Computed values

When TeSe2 (space group No. 12) ((100)-plane biaxial strain: -4.5%) is calculated with LDA, the calculated band gap is 0.28 eV.